Calculated properties

## AlGa3Pt2Sc2 [Cm]
PBEsol results
N(E) within ~0.2 eV of E_F: 0.381 states/eV per atom
Voigt–Reuss–Hill shear modulus: 57.80 GPa
Hill Young's modulus E_H: 150.8 GPa
Poisson's ratio ν_H in the Hill approximation: 0.305
v_L (polycrystal): 4.806 km s⁻¹
transverse acoustic velocity v_T in polycrystalline form: 2.547 km s⁻¹

## Au2TiZn2 [Cmcm]
PET-MAD-S 1.6 (machine-learned potential) results
V/N: 15.9 Å³/atom

## TiAl2 [I41/amd], (001) surface, 18.1 Å film
WC results
remark: doubtful: it includes the strain energy of another functional's geometry
surface formation energy: 1.74 J/m2

## Rb2SrCdAs2 [P-4m2], Li substituting for Cd, 1 in 4
r2SCAN+D3(BJ) results
total spin magnetic moment of the cell: 1 μ_B
maximum local spin moment: 0.135 μ_B

## PtAgCuAl9 [P4mm], Ga substituting for Al (site 9 of 9), 1 in 36
PBEsol results
substitutional energy: 0.05 eV

## AlAu4Y5 [P4/mmm], (110) facet, t_film = 10.1 Å
GAM results
remark: doubtful
N(E) within ~0.2 eV of E_F: 1.008 states/eV per atom

## Pb3Se5Sn2 [R-3m]
HSE12 results
calculated band-gap energy: 0.44 eV

## Cs3Cl2Br [P-3m1], (11-20) surface, 12.4 Å film
HSE06 results
mean nearest-neighbor separation: 3.455 Å
distance between the top and bottom atomic planes of the slab: 10.20 Å
minimum nearest-neighbour distance: 3.398 Å

## V8Ga2C3N3 [P-3m1]
SG4 results
N(E) within ~0.4 eV of E_F: 0.624 states/eV per atom

## Au3BaGe [I4mm], (100) facet, t_film = 7.1 Å
PBEsol results
N(E) within ~0.2 eV of E_F: 0.408 states/eV per atom

## HfN4Sc4 [I4/m]
OFR2 results
calculated band-gap energy: 0.00 eV

## CaF2 (calcium fluoride) [Fm-3m], (311) facet, t_film = 6.5 Å
r2SCAN+D4 results
conduction band minimum below the vacuum level: 1.44 eV

## TiPd4 [I4/m]
HISS results
N(E) within ~0.4 eV of E_F: 0.598 states/eV per atom

## In5GaP2Sb4 [Cm], neutral In vacancy (site 1 of 5), 24-atom cell, from the pure elements
SevenNet-0 (machine-learned potential) results
formation energy: 1.65 eV

## Ta3W4 [I4/mmm], neutral Vac_Ta (14-fold site), 35 atoms per supercell
PBEsol results
N(E) within ~0.4 eV of E_F: 0.645 states/eV per atom

## AuCuIn6La2 [Amm2]
PBEsol results
ΔE_f: -0.46 eV per atom